First-principles data

According to MS0, a germanium-for-aluminum substitution (Ge_Al) in NbCo4Al (F-43m, cubic) (1 out of 4) (remark: doubtful: it includes the strain energy of another functional's geometry) has a substitution energy E_sub of 1.15 eV.

According to PET-MAD-S 1.6 (machine-learned potential), a niobium-for-scandium substitution (Nb_Sc) (next to 10 In and 2 Sc) in Sc3In7 (P-1, triclinic) (1 out of 9) has a substitution energy E_sub of 1.37 eV.